r²SCAN+rVV10 shifted to the HSE06 gap predicts that CuRb₂S₄V in Fddd has a calculated energy difference ΔE (absorption onset minus band gap) of 0.28 eV, a direct absorption edge (α = 10 μm⁻¹) of 2.76 eV, an absorption coefficient at 589 nm from direct transitions of 0.00 per μm and a η_max of an ideal 0.5 μm thick solar cell (direct transitions only) of 9.3 %.

r2SCAN gives BaCa₂In₄Mg in R3̄m a mean atomic volume of 31.4 Å³/atom.

r²SCAN+rVV10 gives CaRhSr₂ in Cmcm an imaginary part of the interband dielectric function at 0.5 eV of 33, an imaginary part of the interband dielectric function at 0.75 eV of 35, an imaginary part of the interband dielectric function at 1 eV of 26, an imaginary part of the interband dielectric function at 1.25 eV of 20, an imaginary part of the interband dielectric function at 1.5 eV of 14 and an imaginary part of the interband dielectric function at 2 eV of 11.

r2SCAN predicts that AuBa₂Rh in P2₁/m has an absorption cross section per particle volume (C_abs/V) for a small sphere immersed in water, 400 to 700 nm of 17 μm²/μm³ and an absorption cross section per particle volume (C_abs/V) for a small sphere immersed in water, 700 to 1350 nm of 5.1 μm²/μm³.

r²SCAN+rVV10 predicts that CeCsS₃Zn in Cmcm has a net magnetic moment μ of 0.00 μB per atom.

r2SCAN gives Ni₂Sc₂Zn in Immm a mean atomic volume of 15.7 Å³/atom.

HSE06 predicts that Cs₂Mo₃O₁₂Zr in C2/c has a calculated band gap E_g of 5.12 eV.

r2SCAN gives CaO₄Y₂ in Pnma an average Bader charge of Ca of 1.58 e, an average Bader charge of Y of 2.17 e and an average Bader charge of O of -1.48 e.

r²SCAN shifted to the HSE06 gap predicts that Y5CuW8O32 in C2 has a refractive index at 589 nm in a direction 44° from the a axis of 2.27, a refractive index for 589 nm light polarised parallel to the b-axis of 2.28 and a 589 nm refractive index for polarization 23° off the c-axis of 2.41.

r2SCAN gives O₇Pt₂Sr₂ in Fd3̄m an average Bader charge of Sr of 1.62 e, an average Bader charge of Pt of 1.80 e and an average Bader charge of O of -0.98 e.

r2SCAN predicts that Fe₆La₁₂Sn in Im3̄ has a net magnetic moment μ of 0.00 μB per atom.

r2SCAN predicts that B₆NbTa₄ in Cmmm has a mean Ta Bader volume of 12.8 Å³, a mean Nb Bader volume of 11.4 Å³ and a mean B Bader volume of 9.1 Å³.

r²SCAN+U shifted to the HSE06 gap gives copper manganite (CuMn₂O₄) in Imma a refractive index n along [100] at λ = 589 nm of 2.99, a refractive index for 589 nm light polarised parallel to the b-axis of 2.86 and a refractive index for 589 nm light polarised parallel to the c-axis of 3.28.

r2SCAN gives AuInPtSr in R3m a width of the hyperbolic region of 0.00 eV and a ⟨ε_2^inter⟩ (800–2500 nm) of 26.

r²SCAN+rVV10 predicts that C₃₂H₃₂CuN₂O₁₀ in P1̄ has a net magnetic moment μ of 0.01 μB per atom.

r2SCAN predicts that CaLaO₆Pu in P3̄1c has a hole effective mass in the ab plane of 6.9 m_e and a hole effective mass along the c axis of 1.4 m_e.

r2SCAN gives Ba₃O₉PbSn₂ in P3̄m1 a formation energy relative to the convex hull of 9 meV/atom, a cohesive energy (E_coh) of 5.01 eV per atom, a density of 7.57 g/cm³ and an E_form (SOC) of -2.251 eV per atom.

r2SCAN predicts that Cu2PdSi in I-4m2 has a width of the hyperbolic region of 0.00 eV and a ⟨ε_2^inter⟩ (800–2500 nm) of 21.

r2SCAN predicts that IrMgPtZr in F4̄3m has an imaginary part of the interband dielectric function at 0.5 eV of 113, an imaginary part of the interband dielectric function at 0.75 eV of 61, an imaginary part of the interband dielectric function at 1 eV of 21, an imaginary part of the interband dielectric function at 1.25 eV of 13, an imaginary part of the interband dielectric function at 1.5 eV of 10 and an imaginary part of the interband dielectric function at 2 eV of 7.6.

r2SCAN predicts that Hf2CrIr in P4/mmm has a net magnetic moment μ of 0.27 μB per atom.

r²SCAN+rVV10 predicts that AgAuSe in P2₁ has a bulk elastic modulus of 38 GPa.

r2SCAN predicts that Ga₂LaNi₃ in P6/mmm has a width of the hyperbolic region of 0.00 eV and a ⟨ε_2^inter⟩ (800–2500 nm) of 34.

r2SCAN predicts that K2Li2P2O7 in C2/c has a 3p orbital population per K atom (occupied states) of 6.0, an occupied K 3p band center relative to the valence band maximum of -11.15 eV, a 3p orbital population per P atom (occupied states) of 1.1, an occupied P 3p band center relative to the valence band maximum of -4.74 eV, a 2p orbital population per O atom (occupied states) of 5.1 and an occupied O 2p band center relative to the valence band maximum of -2.38 eV.

r2SCAN gives the 193Ir Mössbauer spectrum of SrIr2Zn2B in P4/mmm an Ir Mössbauer shift δ (w.r.t. Ir metal) of -0.17 mm/s.

r2SCAN gives AlCo₈Ga₃Mn₄ in R3̄m a mean atomic volume of 11.6 Å³/atom.

r²SCAN+rVV10 gives Bi₂S₆SnSr in R3 a mean Sr Bader volume of 19.1 Å³, a mean Bi Bader volume of 23.0 Å³, a mean Sn Bader volume of 15.0 Å³ and a mean S Bader volume of 30.7 Å³.

r2SCAN gives AlIn₂Pd₃Zr₃ in Amm2 a mean atomic volume of 18.9 Å³/atom.

r²SCAN+rVV10 gives Yb3P2S8 in P-3m1 a resistivity × MFP, worst axis of 194 ×10⁻¹⁶ Ω m².

r²SCAN+rVV10 gives P₂RbS₆Sb in P2₁ a 3p orbital population per S atom (occupied states) of 4.6 and an occupied S 3p band center relative to the valence band maximum of -2.14 eV.

r2SCAN predicts that Au₂Ge₂La₅ in Cmce has a distance between nearest germanium atoms of 2.98 angstrom and a d_NN(La–Au) of 3.16 angstrom.

r²SCAN+U+rVV10 predicts that Br₈HgTlV₂ in P1 has an absolute value of the spin moment μ_S at the Hg site (SOC included) of 0.32 μ_B, an absolute value of the spin moment μ_S at the V site (SOC included) of 1.72 μ_B and a total spin moment M_spin with spin–orbit coupling (SOC) of 3.01 μB per formula unit.

r²SCAN+U shifted to the HSE06 gap predicts that Fe₂O₅Sr₃ in Cmmm has a long-wavelength index of refraction of 2.11, an electronic part of the relative permittivity (ε_el) of 4.46, an index of refraction n for 589 nm light of 2.25, a Δn(λ → ∞) of 0.191, a birefringence at 589 nm of 0.377 and a direct absorption edge (α = 1 μm⁻¹) of 2.36 eV.